Calculated properties

1. Rh₃La (R-3m, #166), (01-12) face, 3 Rh termination above La: DFT (r2SCAN) direction-averaged surface stress (tensile positive) 2.3 N/m
2. CuTmAs₂ (P4/nmm, #129), (100) face, CuTmAs2 termination above CuTmAs2: DFT (r2SCAN) direction-averaged surface stress (tensile positive) 0.4 N/m
3. alpha-Bi₂Pt, (001) face, Bi termination above Pt: r2SCAN+rVV10 direction-averaged surface stress (tensile positive) -0.1 N/m
4. Ba3Au4In4 (Immm), (100) surface, ending in Ba3Au4In4 over Ba3Au4In4: DFT (r2SCAN) direction-averaged surface stress (tensile positive) 0.6 N/m